First-principles data

Within HSE06-D3(BJ)//r²SCAN+rVV10, the reaction Si-H* + Mo(PhEt)2 → Si-Mo(PhEt)(PhEt·H)* (Mo(PhEt)2 = bis(ethylbenzene)molybdenum) on Si(100) (2×1) reconstructed surface with every dimer atom capped by one H (1.18 nm² of surface per supercell) (remark: not checked against measurements; a structure isn't fully relaxed) is found to have a reaction energy to the adsorbed products, relative to the separated reactants of -0.17 eV.
The reaction O-H* + Ru(tmm)(CO)3 → O-Ru(CO)3(tmm·H)* (Ru(tmm)(CO)3 = tricarbonyl(trimethylenemethane)ruthenium) on amorphous InGaZnO4 with 6.9 OH per nm² (1.16 nm² cell, gas at 10 Pa) was studied in transition-state theory on ωB97M-V//r²SCAN+rVV10 (remark: r2SCAN+rVV10 missed its lab check on sticking probabilities; a lower path may exist; one patch of a glass that a learned potential made; the saddle may be that of another motion; the slab has a lower form), where its Arrhenius activation energy at 250 °C, relative to the adsorbed state equals 1.31 eV, its base-10 logarithm of the unimolecular rate constant from the adsorbed state in s⁻¹ at 250 °C equals -0.2, its log10 of the rate constant of the reverse reaction in s⁻¹ at 250 °C equals 0.7 and its log10 of the site-normalized forward reaction rate in s⁻¹ at 250 °C, treating the reaction as irreversible equals -6.5.
Within PBE0-D3(BJ)//ωB97X-D3(BJ), the gas-phase dissociative ionization e⁻ + AlCl3(AsH3) → AlCl2(AsH3) + Cl⁺ + 2 e⁻ (remark: not checked against measurements) is found to have a thermodynamic threshold (T = 0 K) of 18.01 eV.
Within DD-PBE0 on HSE06 geometries, a magnesium atom occupying a hafnium lattice site (Mg_Hf) in HfZrO4 in Pc (polar orthorhombic phase, Hf and Zr in alternate (001) planes, charge -1, spin 1/2, about C1 symmetry, nucleus: Zr with 7 O at 2.01 to 2.28 Å, 2.28 Å from the atom with the most spin) (remark: the isotropic part is numerically unsure by about 3 MHz; the isotropic part lacks core polarization) is found to have an isotropic component of the ⁹¹Zr hyperfine tensor of 8.39 MHz.